{"compound": "aqueous conversion of [BiBr(H2O)7]²⁺ (dodecahedral, singlet) to [BiBr(H2O)6]²⁺ (pentagonal bipyramidal, singlet)", "system": "water in the balanced reaction taken as liquid", "method": "r²SCAN-D4/SMD//B3LYP-D4 with no outer waters", "remark": "not checked against measurements", "standard Gibbs energy change at 25 °C [kJ/mol]": 8.9}
{"compound": "the aqueous conversion of [Ga(C3H4N2)2(OH)(H2O)3]²⁺ (octahedral, singlet, ligand bound by 2 ring N, protonated at ring N ×2) to [Ga(C3H4N2)2(OH)(H2O)]²⁺ (tetrahedral, singlet, ligand bound by 2 ring N, protonated at ring N ×2)", "system": "balanced by liquid water; ligand, in any protonation state: imidazole", "method": "ωB97M-V/SMD//B3LYP-D4 with no outer waters", "remark": "not checked against measurements", "standard Gibbs energy change at 25 °C [kJ/mol]": 12.1}
{"compound": "aqueous conversion of [Ta(C3H2O4)(C3H3O4)(OH)3]⁻ (distorted octahedral, singlet, ligand bound by 3 carboxyl O, protonated at carboxyl O) to [Ta(C3H2O4)2(OH)2]⁻ (octahedral, singlet, ligand bound by 4 carboxyl O)", "system": "balanced by liquid water; ligand, in any protonation state: malonate", "method": "ωB97M-V/SMD//B3LYP-D4 with no outer waters", "remark": "not checked against measurements", "standard Gibbs energy change at 25 °C [kJ/mol]": -17.8}
{"compound": "the aqueous conversion of [Zn(C3H4N2)2(OH)(H2O)2]⁺ (trigonal bipyramidal, singlet, ligand bound by 2 ring N, protonated at ring N ×2) to [Zn(C3H4N2)2(OH)(H2O)]⁺ (tetrahedral, singlet, ligand bound by 2 ring N, protonated at ring N ×2)", "system": "balanced by liquid water; ligand, in any protonation state: pyrazole", "method": "r²SCAN-D4/SMD//B3LYP-D4 with no outer waters", "remark": "not checked against measurements", "standard Gibbs energy change at 25 °C [kJ/mol]": -4.3}
{"compound": "aqueous conversion of [Cu(C5H7O2)2(H2O)2] (octahedral, doublet, ligand bound by 4 carbonyl O) to [Cu(C5H7O2)2] (square planar, doublet, ligand bound by 4 carbonyl O)", "system": "balanced by liquid water; ligand, in any protonation state: acetylacetonate", "method": "PBE0-D3(BJ)/SMD//B3LYP-D4 with no outer waters", "remark": "not checked against measurements", "standard Gibbs energy change at 25 °C [kJ/mol]": -12.4}
{"compound": "aqueous conversion of [Bi(C4H3O6)(H2O)3] (roughly octahedral, singlet, ligand bound by 1 alcohol O and 2 carboxyl O, protonated at alcohol O) to [Bi(C4H3O6)(H2O)4] (capped trigonal prismatic, singlet, ligand bound by 1 alcohol O and 2 carboxyl O, protonated at alcohol O)", "system": "balanced by liquid water; ligand, in any protonation state: L-tartrate", "method": "PBE0-D3(BJ)/SMD//B3LYP-D4 with no outer waters", "remark": "not checked against measurements", "standard Gibbs energy change at 25 °C [kJ/mol]": 8.8}
{"compound": "aqueous conversion of [Cu(C6H12NO4)(H2O)2]⁺ (distorted octahedral, doublet, ligand bound by 2 alcohol OH, 1 amine N and 1 carboxyl O, protonated at coordinated alcohol O ×2) to [Cu(C6H12NO4)(H2O)]⁺ (square pyramidal, doublet, ligand bound by 2 alcohol OH, 1 amine N and 1 carboxyl O, protonated at coordinated alcohol O ×2)", "system": "balanced by liquid water; ligand, in any protonation state: bicinate", "method": "ωB97M-V/SMD//B3LYP-D4 with no outer waters", "remark": "not checked against measurements", "standard Gibbs energy change at 25 °C [kJ/mol]": 3.1}
{"compound": "aqueous conversion of [Co(C10H13N2O8)(H2O)]⁻ (distorted octahedral, quartet, ligand bound by 2 amine N and 3 carboxyl O, protonated at carboxyl O) to [Co(C10H13N2O8)]⁻ (octahedral, quartet, ligand bound by 2 amine N and 4 carboxyl O, protonated at carboxyl O)", "system": "balanced by liquid water; ligand, in any protonation state: ethylenediaminetetraacetate", "method": "ωB97M-V/SMD//B3LYP-D4 with no outer waters", "remark": "not checked against measurements", "standard Gibbs energy change at 25 °C [kJ/mol]": -8.4}
{"compound": "the aqueous conversion of [Mo(H3SiO4)(OH)3(H2O)] (trigonal bipyramidal, triplet, ligand bound by 1 O, protonated at O ×3) to [MoO(H3SiO4)(OH)(H2O)3] (octahedral, singlet, ligand bound by 1 O, protonated at O ×3)", "system": "balanced by liquid water; ligand, in any protonation state: silicate", "method": "ωB97M-V/SMD//B3LYP-D4 with no outer waters", "remark": "not checked against measurements", "standard Gibbs energy change at 25 °C [kJ/mol]": 33.6}
{"compound": "the aqueous conversion of [Bi(C3H4N2)2(H2O)6]³⁺ (square antiprismatic, singlet, ligand bound by 2 ring N, protonated at ring N ×2) to [Bi(C3H4N2)2(H2O)5]³⁺ (capped trigonal prismatic, singlet, ligand bound by 2 ring N, protonated at ring N ×2)", "system": "balanced by liquid water; ligand, in any protonation state: imidazole", "method": "ωB97M-V/SMD//B3LYP-D4 with 12 explicit outer waters and a learned potential's vibrations", "remark": "not checked against measurements; unsure by about 10 kJ/mol", "standard Gibbs energy change at 25 °C [kJ/mol]": 18.0}
{"compound": "aqueous conversion of [ReO3(C2H4O2)(OH)] (distorted trigonal bipyramidal, singlet, ligand bound by 1 carboxyl O, protonated at carboxyl O) to [ReO3(C2H3O2)(H2O)] (octahedral, singlet, ligand bound by 2 carboxyl O)", "system": "balanced by liquid water; ligand, in any protonation state: acetate", "method": "PBE0-D3(BJ)/SMD//B3LYP-D4 with no outer waters", "remark": "not checked against measurements", "standard Gibbs energy change at 25 °C [kJ/mol]": 5.9}
{"compound": "aqueous conversion of [Mn(C3H2O4)(OH)(H2O)3]⁻ (trigonal bipyramidal, sextet, ligand bound by 1 carboxyl O) to [Mn(C3H2O4)(OH)(H2O)]⁻ (tetrahedral, sextet, ligand bound by 2 carboxyl O)", "system": "balanced by liquid water; ligand, in any protonation state: malonate", "method": "LC-ωPBE-D3(BJ)/SMD//B3LYP-D4 with no outer waters", "remark": "not checked against measurements", "standard Gibbs energy change at 25 °C [kJ/mol]": -24.1}